When Zn₄S₃Te (Cm) (pressurized to 2 GPa) is calculated with DFT-PBE, the longest distance from S to its first shell of neighbours is 2.409 Å and the change in volume is -3.075 %.
When Co3Ni5Si8 (Pm) is calculated with RPBE, the density of states within about 0.4 eV of the Fermi level is 0.334 states/eV per atom.